cubic W3Ru [Pm-3m]; r²SCAN; formation energy: 0.30 eV atom⁻¹
tetragonal Ti3Pt4 [I4/mmm]; r²SCAN (remark: without LO-TO splitting); highest-frequency Γ mode without LO–TO splitting: 276 cm^-1
tetragonal AlBN2 [P-4m2], applied [100]–[001] shear of +0.75%; r²SCAN; mean nearest-neighbor separation: 1.691 Å; shortest B nearest-neighbour distance: 1.642 Å; largest B–ligand distance in the first coordination shell: 1.656 Å
BaCrSO [P21/m]; CHGNet 0.3.0 (machine-learned potential); highest zone-center phonon frequency of the computed cell: 451.1 cm^-1